We ran DFT (PBEsol) on zircon (ZrSiO₄) (-0.75% uniaxial deformation along [001]) and found that its strain averaged over the two transverse directions is 0.237 %.